Simulation summary

compound, space group, case, method, remark, result
ordered Cd₀.₇₅Zn₀.₂₅Se, "Pmm2, no. 25", -, DFT-LDA, -, hole mass (harmonic mean over directions) 0.127 m_e; shear modulus (Hill average) 19.26 GPa; Young's modulus (Hill average) 52.13 GPa
Li₂Mg, "Cmcm, no. 63", "Cd_Mg, 1 in 12", PBE+D3(BJ), doubtful: it includes the strain energy of another functional's geometry, substitution energy -0.57 eV
SnGe4Si, Imm2, "(010) surface, 6.2 Å film, hydrogen-capped", AM05, -, electron affinity 3.38 eV
CdZn₂Te₃, "I4̄m2, no. 119", -, GGA-PBEsol, -, volume 29.9 Å³/atom
In2SeS, P-3m1, "sheet, 2 layers", DFT-LDA, -, calculated band gap 0.96 eV
CuP2, P21/c, "neutral P-on-Cu antisite, 24-atom cell", GGA-PBE, -, calculated gap between filled and empty levels 0.000 eV
Ni2Al3In3, P2/m, -, vdW-DF-cx, -, density of states within about 0.4 eV of the Fermi level 0.387 states/eV per atom
KAlTe₂, "I4/mcm, no. 140", under -2% of biaxial strain in the (001) plane, GGA-PBEsol, -, calculated widest gap near the Fermi level 1.590 eV; calculated gap between filled and empty levels 1.590 eV